Formula	Symmetry	System	Theory	Result
Rh3Cu	R-3m	(11-20) slab, film 6.7 angstroms in thickness	BEEF-vdW	D(E) averaged from about 0.2 eV below to about 0.2 eV above E_F 1.611 states/eV per atom
CaCuIn2	Cmcm	-	HSE06	D(E) averaged from about 0.2 eV below to about 0.2 eV above E_F 0.263 states/eV per atom
Nb2Mo2CN3	P2/m	(110) slab, film 12.7 angstroms in thickness	PBEsol	D(E) averaged from about 0.2 eV below to about 0.2 eV above E_F 0.500 states/eV per atom
In3Te	R-3m	(11-20) surface, 8.2 Å film	HSE06	D(E) averaged from about 0.2 eV below to about 0.2 eV above E_F 0.316 states/eV per atom
TaAs2 (tantalum diarsenide)	I4/mmm	-	LDA (VWN)	D(E) averaged from about 0.2 eV below to about 0.2 eV above E_F 0.458 states/eV per atom; ⟨v_F⟩ 8.853 10⁵ m/s
MoAlN2	P3m1	(11-20) slab, film 9.0 angstroms in thickness	r²SCAN+SOC	D(E) averaged from about 0.2 eV below to about 0.2 eV above E_F 0.294 states/eV per atom
Cu2Sn3	P6_3/mmc	(0001) slab, film 6.3 angstroms in thickness	LDA	D(E) averaged from about 0.2 eV below to about 0.2 eV above E_F 0.622 states/eV per atom
WPd4	I4/m	(001) slab, film 5.7 angstroms in thickness	LDA	D(E) averaged from about 0.2 eV below to about 0.2 eV above E_F 0.932 states/eV per atom
Ti3Ir2Ge3	P-62m	-	optB88-vdW	D(E) averaged from about 0.2 eV below to about 0.2 eV above E_F 0.748 states/eV per atom
NbMoSi	Pnma	(001) slab, film 12.0 angstroms in thickness	PBEsol	D(E) averaged from about 0.2 eV below to about 0.2 eV above E_F 0.832 states/eV per atom
CoNi4	I4/m	-	r²SCAN+rVV10	D(E) averaged from about 0.2 eV below to about 0.2 eV above E_F 1.135 states/eV per atom; spin polarization near the Fermi level -75.96 %; maximum local spin moment 1.995 μB
ZrNi2Sn	P6_3/mmc	(10-10) slab, film 7.3 angstroms in thickness	PBEsol	D(E) averaged from about 0.2 eV below to about 0.2 eV above E_F 0.929 states/eV per atom